Calculated properties

Within PBEsol, Sc3AlN4 [R-3m] (-1.6% uniaxial strain along [0001]) is found to have an a-axis length of 3.109 angstrom, a lattice parameter c of 59.45 angstrom, a density ρ of 4.362 g/cc, an average nearest-neighbour interatomic distance of 2.169 angstrom, a smallest first-neighbour distance of aluminum of 2.107 angstrom and a distance from Al to its farthest first-shell neighbor of 2.110 angstrom.

Within PBEsol, InGaMgO4 [R3m, #160] (uniaxial [0001] strain of +0.5%) is found to have an a-axis length of 3.340 angstrom, a lattice parameter c of 25.43 angstrom, a density ρ of 5.531 g/cc, an average nearest-neighbour interatomic distance of 1.990 angstrom, a smallest first-neighbour distance of gallium of 1.930 angstrom and a distance from Ga to its farthest first-shell neighbor of 1.962 angstrom.

TiCo [P-6m2, #187] was studied in PBEsol, where its a-axis length equals 2.828 angstrom, its lattice parameter c equals 3.756 angstrom, its density ρ equals 6.817 g/cc and its average nearest-neighbour interatomic distance equals 2.489 angstrom.

Fe2Pb2O7 [Ima2, #46] was studied in PBE+U, where its a-axis length equals 10.55 angstrom, its lattice parameter b equals 7.717 angstrom and its lattice parameter c equals 6.920 angstrom.